Computed values

Formula; Functional; Remark; Result
rutile-type RuO2(100) on top of monoclinic Ta2Te3(20-1), coincidence cell 2; r2SCAN+rVV10; -; "separation work 0.325 J m⁻²; closest atomic contact across the interface 2.53 Å; V_CPD 0.965 eV"
face-centered cubic Au(111) on top of hexagonal NbSe2(0001); r2SCAN+rVV10; -; "separation work 0.959 J m⁻²; closest atomic contact across the interface 2.63 Å; V_CPD -0.535 eV"
YAlO3(001) (orthorhombic perovskite type) with a TiAl(101) overlayer; r2SCAN+rVV10; this method failed a lab check: a work of adhesion's change between two substrates; "ideal work of separation (W_sep) 1.82 J m⁻²; effective work of adhesion min(W_sep, 2γ_metal) 1.82 J m⁻²; contact angle 96.3 degrees"
face-centered cubic Rh(111) on top of B2 PrHg(111); r2SCAN+rVV10; -; "separation work 3.36 J m⁻²; closest atomic contact across the interface 2.71 Å; V_CPD 2.56 eV"
3C-Ag(111) on top of cubic La2Hf2O7(110); r2SCAN+rVV10; this method failed a lab check: work of separation; separation work 0.560 J m⁻²
Fm-3m SrCl2(110) on Fm-3m Mg2Sn(110), fit 2; r2SCAN+rVV10; -; "separation work 0.647 J m⁻²; closest atomic contact across the interface 2.67 Å; dipole potential step across the interface -2.58 eV"
cubic SrF2(111) on top of rhombohedral RbYS2(0001); r2SCAN+rVV10; -; "separation work 0.203 J m⁻²; closest atomic contact across the interface 3.02 Å; dipole potential step across the interface 0.532 eV"
Fm-3m CeO2(111) on R-3m TlErS2(0001); r2SCAN+rVV10; -; "separation work 0.289 J m⁻²; closest atomic contact across the interface 3.16 Å; dipole potential step across the interface 0.126 eV"
Fm-3m BaSe(100) on P4/ncc Sr3SiO5(101); r2SCAN+rVV10; -; "separation work 0.907 J m⁻²; closest atomic contact across the interface 2.38 Å; dipole potential step across the interface -0.0301 eV"
MgCu2-type HfMo2(110) on top of B1 MgO(100); r2SCAN+rVV10; this method failed a lab check: work of separation; separation work 1.53 J m⁻²
Fm-3m Cu(111) on P-3m1 SnSe2(0001); r2SCAN+rVV10; this method failed a lab check: work of separation; separation work 1.45 J m⁻²
cubic SrO(100) on top of tetragonal Ga2AsP(001) [zincblende (100)]; r2SCAN+rVV10; -; "separation work 0.861 J m⁻²; closest atomic contact across the interface 1.84 Å; dipole potential step across the interface -1.83 eV"
orthorhombic perovskite KNbO3(100) on top of antiferroelectric PbZrO3(001), coincidence cell 2; r2SCAN+rVV10; -; "separation work 0.982 J m⁻²; closest atomic contact across the interface 2.15 Å; dipole potential step across the interface -1.23 eV"
MgCu2-type ZrW2(100) on top of hexagonal GaN(11-20); r2SCAN+rVV10; this method failed a lab check: work of separation; separation work 3.53 J m⁻²
orthorhombic CrB(010) on top of cubic BeS(110); r2SCAN+rVV10; this method failed a lab check: work of separation; separation work 1.76 J m⁻²
Fd-3m YPt2(111) on P63/mmc K3Sb(0001); r2SCAN+rVV10; this method failed a lab check: work of separation; separation work 1.01 J m⁻²
cubic TiN(100) on top of orthorhombic V3B4(001); r2SCAN+rVV10; -; "separation work 5.97 J m⁻²; closest atomic contact across the interface 1.97 Å; V_CPD -1.26 eV"
3C-Ag(110) on top of orthorhombic perovskite YScO3(001); r2SCAN+rVV10; this method failed a lab check: work of separation; separation work 1.02 J m⁻²
hexagonal AuSn(10-11) on top of cubic ZrN(100); r2SCAN+rVV10; -; "separation work 1.72 J m⁻²; closest atomic contact across the interface 2.27 Å; V_CPD 2.51 eV"
tetragonal BiOI(001) on top of tetragonal LaOBr(001); r2SCAN+rVV10; -; "separation work 0.321 J m⁻²; closest atomic contact across the interface 3.90 Å; dipole potential step across the interface -0.197 eV"
hexagonal Co(10-11) on top of body-centered cubic Ta(100); r2SCAN+rVV10; -; "separation work 4.32 J m⁻²; closest atomic contact across the interface 2.40 Å; V_CPD 1.07 eV"
Pbcm TlF(100) on Pm-3m LaAlO3(110); r2SCAN+rVV10; -; "separation work 0.390 J m⁻²; closest atomic contact across the interface 2.85 Å; dipole potential step across the interface 0.0122 eV"
InTaO4(010) (wolframite type) with a W(110) overlayer; r2SCAN+rVV10; this method failed a lab check: a work of adhesion's change between two substrates; "ideal work of separation (W_sep) 2.12 J m⁻²; effective work of adhesion min(W_sep, 2γ_metal) 2.12 J m⁻²; contact angle 117 degrees"
F-43m ZnSe(110) on P4/nmm LaSF(001), fit 2; r2SCAN+rVV10; -; "separation work 0.233 J m⁻²; closest atomic contact across the interface 2.52 Å; dipole potential step across the interface 0.349 eV"
Fm-3m Ag(111) on P63/mcm Hf5Si3(0001); r2SCAN+rVV10; -; "separation work 2.71 J m⁻²; closest atomic contact across the interface 2.52 Å; V_CPD 1.28 eV"
monoclinic HfZrO4(001) [ferroelectric hafnia (100)] on top of tetragonal Cu2ZnGeS4(001); r2SCAN+rVV10; -; "separation work 0.987 J m⁻²; closest atomic contact across the interface 2.02 Å; dipole potential step across the interface -0.170 eV"
wolframite-type ZnWO4(110) on top of tetragonal ZnP2(001); r2SCAN+rVV10; -; "separation work 0.646 J m⁻²; closest atomic contact across the interface 1.98 Å; dipole potential step across the interface 1.12 eV"
NaCl-type LiI(110) on top of post-perovskite CaPtO3(110); r2SCAN+rVV10; -; "separation work 1.35 J m⁻²; closest atomic contact across the interface 1.80 Å; dipole potential step across the interface -0.527 eV"
CrSi2-type TaGe2(10-11) on top of cubic SrO(100); r2SCAN+rVV10; this method failed a lab check: work of separation; separation work 1.13 J m⁻²
monoclinic Ga2O3(100) on top of tetragonal SnO2(101); r2SCAN+rVV10; -; "separation work 1.56 J m⁻²; closest atomic contact across the interface 1.87 Å; dipole potential step across the interface -0.574 eV"
Cmce CoGe2(110) on Pm-3m TaIr3(110); r2SCAN+rVV10; -; "separation work 4.68 J m⁻²; closest atomic contact across the interface 2.36 Å; V_CPD -0.0361 eV"
hexagonal Zr(0001) on top of cubic Fe(110); r2SCAN+rVV10; -; "separation work 4.37 J m⁻²; closest atomic contact across the interface 2.55 Å; V_CPD -0.638 eV"